1. TcNiSi2 (space group P4/nmm): r²SCAN formation energy per atom -0.5 eV atom⁻¹
2. ordered Sc$_{0.4}$Ga$_{0.6}$N (space group No. 156): r²SCAN (remark: the magnetic order is undecided) maximum local moment m$_{max}$ 0.25 Bohr magnetons, magnetization 0.01 T, magnitude of the spin polarization at the Fermi level 50 %, energy of the lowest non-ferromagnetic order relative to the ferromagnetic state 1 meV per magnetic atom